wurtzite GaN (P63mc), Cd on Ga's site, charge 0, spin 1/2, about Cs symmetry, nucleus: Ga with 4 N at 1.94 to 1.95 Å, 3.52 Å from the atom with the most spin by PBEsol on HSE06 geometries => ⁶⁹Ga nuclear quadrupole coupling eQV_zz/h -0.60 MHz, N↑ − N↓ in the atom's Voronoi cell -0.001 electrons
β-Si₃N₄ (P6₃/m), O–P defect pair (Oᵢ–P_Si), net spin 1 μB at charge 0 and 0 μB at charge -1 by HISS (remark: it has rearranged away from the named sites; such values missed their lab check) => vertical emission energy for radiative electron capture at charge state 0 3.39 eV, vertical optical ionization energy, electron to the conduction band, initial charge state -1 5.43 eV, vertical photoluminescence energy for hole capture at charge -1 1.20 eV, E_abs for hole photoemission to the valence band from q = 0 (vertical) 3.23 eV